Ga6AlP2As5 in Cm by PBE → unit-cell parameter a 17.48 Å, lattice constant b 4.019 Å, unit cell dimension c 9.827 Å, density ρ 4.574 g cm⁻³, mean distance to the closest neighbouring atom 2.436 Å, angle between the a and c axes of the conventional cell 111.9 degrees
PbRu3O8 in Cmmm, ε_biax = -1% in the (001) plane by r²SCAN → density of states within about 0.4 eV of the Fermi energy 0.571 states/eV per atom
Cu2FeSSe2 in P3m1, uniaxial strain ∥ [11-20]: +1% by PBEsol → unit-cell parameter a 3.749 Å, unit cell dimension c 17.20 Å, density ρ 5.871 g cm⁻³, mean distance to the closest neighbouring atom 2.287 Å, smallest first-neighbour distance of sulfur 2.214 Å, longest S–neighbour distance in the first coordination sphere 2.497 Å
Sc2As2SeS3Te2, sheet, on the lattice of Sc2Sb2SeS3Te2 by HSE06 → computed direct band gap 1.833 eV
PbI2 (plumbous iodide), two-dimensional crystal by HSE06@PBE → computed band gap Eg 3.2 eV
MgCd2S3 in P3m1 by SevenNet-l3i5 (machine-learned potential) → B0 52 GPa
Pb2WTeO8 in I-4, lattice parameters set to Ba2WTeO8 values by PBE → directionally averaged hole effective mass (harmonic mean) 1.730 m_0
La2Sn in P63/mmc by r²SCAN → lowest zone-center optical phonon frequency (negative if imaginary) -54.96 cm-1
Hf2ZrTiO8 in Pm, uniaxial strain ∥ [001]: -2.4% by PBEsol → E(ε) − E(0) 2.612 meV per atom, uniaxial stress (tension positive) -2.821 GPa
Sr2CuTl2O6 in Cmce, uniaxial strain ∥ [010]: -2.4% by PBEsol → unit-cell parameter a 5.314 Å, lattice constant b 21.97 Å, unit cell dimension c 5.356 Å, density ρ 7.898 g cm⁻³, mean distance to the closest neighbouring atom 2.100 Å, smallest first-neighbour distance of thallium 2.032 Å
PbZrO2Se in P4mm, ε_biax = -1% in the (100) plane by LDA → mean atomic volume 19 Å³ per atom
PbGeSeTe in P4/mmm by PET-OMat-S (machine-learned potential) → formation energy per atom -0.2 eV per atom
Ti2WAl9 in P4/mmm by EAM (force field) → lowest zone-center optical phonon frequency (negative if imaginary) 68.89 cm-1
CaSm in R-3m by MACE-MPA-0 (machine-learned potential) → B0 22 GPa
In2Si2O7 (indium pyrosilicate) in C2/m, ε_biax = +0.75% in the (100) plane by HSE06@PBE → computed band gap Eg 4.4 eV
ordered Ge0.2Si0.8 in Cm, ε_biax = +1% in the (100) plane by PBE → computed direct band gap 0.951 eV